{"compound": "monoclinic HfO2", "space_group": "P21/c", "system": "Ti on Hf's site next to interstitial Li, charge 0, spin 1/2, about C1 symmetry, nucleus: O with 1 Ti at 2.12 Å and 3 Hf at 2.13 to 2.22 Å, 2.12 Å from the atom with the most spin", "method": "r²SCAN on HSE06 geometries", "remark": "in a test radical the isotropic part was over 25% off the all-electron value", "¹⁷O A_iso [MHz]": -0.07, "A_dip(¹⁷O) (A∥ = A_iso + 2A_dip) [MHz]": -1.83}
{"compound": "m-zirconia", "system": "Zr-site Co (Co(Zr)), charge -2, spin 3/2, about C1 symmetry, nucleus: O with 3 Zr at 2.10 to 2.22 Å and 1 Co at 2.25 Å, 2.25 Å from the atom with the most spin", "method": "r²SCAN on HSE06 geometries", "remark": "in a test radical the isotropic part was over 25% off the all-electron value", "¹⁷O A_iso [MHz]": -10.2, "A_dip(¹⁷O) (A∥ = A_iso + 2A_dip) [MHz]": -2.68}
{"compound": "α-alumina", "space_group": "No. 167", "system": "Al-site Pt (Pt(Al)), charge +2, spin 1/2, about C1 symmetry, nucleus: O with 3 Al at 1.87 to 2.02 Å and 1 Pt at 1.96 Å, 1.96 Å from the atom with the most spin, mean of 2 alike", "method": "r²SCAN on HSE06 geometries", "remark": "in a test radical the isotropic part was over 25% off the all-electron value", "¹⁷O A_iso [MHz]": -7.07, "A_dip(¹⁷O) (A∥ = A_iso + 2A_dip) [MHz]": -8.57}